Computed values

transition-state theory on rev-vdW-DF2//r2SCAN+rVV10 (no better than guessing on published processes) predicts that the initial uptake of bis(cyclopentadienyl)dihydridomolybdenum after the inhibitor aniline (100 Pa; a full layer wherever it stays) on adsorbate-free W(110) against non-crystalline Si3N4 with 4.3 NH2 and 4.3 NH per square nanometre (precursor pressure at the surface 10 Pa) (remark: this method missed its lab check on sticking probabilities; first steps on ideal surfaces, not a film's selectivity; one patch of a glass that a learned potential made; the limits are for a further step that takes 1 s or no time; the slab has a lower form; this approach missed its lab check on selectivity; uptake on W(110) may be too high) has a minimum log10 ratio of the uptake rate on W(110) to that on Si3N4 at 250 °C of 15.8, a minimum log10 ratio of the uptake rate on W(110) to that on Si3N4 at 350 °C of 11.2, an upper end of the range of log10(rate on W(110) / rate on Si3N4) for uptake at 250 °C of 18.3 and an upper end of the range of log10(rate on W(110) / rate on Si3N4) for uptake at 350 °C of 16.2.